crystal; space group; system; functional; ¹¹B nuclear quadrupole coupling eQV_zz/h [MHz]; net spin within the atom's Voronoi cell [electrons]
BN; F-43m; pair made of a N vacancy defect and Mg substituting for B, charge -1, spin 1/2, about Cs symmetry, nucleus: B with 4 N at 1.56 Å, 2.46 Å from the atom with the most spin; r2SCAN on HSE06 geometries; -0.10; 0.013